Calculated properties

Au4InGa2 in R-3m | MACE-MPA-0 (machine-learned potential) (remark: doubtful: the cell is unstable against strain in DFT) | elastic stiffness coefficient c11: 66.89 GPa | elastic stiffness coefficient c12: 83.03 GPa | elastic stiffness coefficient c13: 66.75 GPa | elastic stiffness coefficient c33: 89.25 GPa | elastic stiffness coefficient c44: 16.57 GPa
Mn4Co5Ni in P4/mmm | MEAM (force field) | elastic stiffness coefficient c11: 159.3 GPa | elastic stiffness coefficient c12: 199.6 GPa | elastic stiffness coefficient c13: 169.8 GPa | elastic stiffness coefficient c33: 200.9 GPa | elastic stiffness coefficient c44: 93.63 GPa
Rb2HgGeSe4 in I-4 | PET-OMat-S (machine-learned potential) (remark: doubtful: the cell is unstable against strain in DFT) | elastic stiffness coefficient c11: 35.33 GPa | elastic stiffness coefficient c12: 22.62 GPa | elastic stiffness coefficient c13: 14.55 GPa | elastic stiffness coefficient c33: 18.58 GPa | elastic stiffness coefficient c44: 8.06 GPa
SrAcO2I in I4mm | MACE-MPA-0+D3(BJ) (machine-learned potential) | elastic stiffness coefficient c11: 110.9 GPa | elastic stiffness coefficient c12: 32.28 GPa | elastic stiffness coefficient c13: 23.58 GPa | elastic stiffness coefficient c33: 53.32 GPa | elastic stiffness coefficient c44: 12.47 GPa
Pt2AgZn2 in P4/mbm | PET-MAD-S 1.6 (machine-learned potential) | elastic stiffness coefficient c11: 152.9 GPa | elastic stiffness coefficient c12: 158.4 GPa | elastic stiffness coefficient c13: 100.5 GPa | elastic stiffness coefficient c33: 239.7 GPa | elastic stiffness coefficient c44: 51.84 GPa
NaLiO2 in P-6m2 | WC | elastic stiffness coefficient c11: 11.59 GPa | elastic stiffness coefficient c12: 180.1 GPa | elastic stiffness coefficient c13: -5.64 GPa | elastic stiffness coefficient c33: 159.7 GPa | elastic stiffness coefficient c44: -15.89 GPa | excess enthalpy over a mechanical mixture of P-6m2 LiO and P-6m2 NaO: 166.4 meV atom⁻¹
rhombohedral barium titanate | DFT (PBEsol) | elastic stiffness coefficient c11: 266.3 GPa | elastic stiffness coefficient c12: 78.93 GPa | elastic stiffness coefficient c13: 42.34 GPa | elastic stiffness coefficient c33: 249.3 GPa | elastic stiffness coefficient c44: 44.18 GPa
Zn3Al in P4/mmm | MACE-MPA-0 (machine-learned potential) | elastic stiffness coefficient c11: 74.62 GPa | elastic stiffness coefficient c12: 77.87 GPa | elastic stiffness coefficient c13: 47.99 GPa | elastic stiffness coefficient c33: 101.3 GPa | elastic stiffness coefficient c44: -3.44 GPa